Within r2SCAN, Zn3Cu5Mg4Sc2 (R-3m) is found to have a magnetic moment of 0.0 μ_B/atom.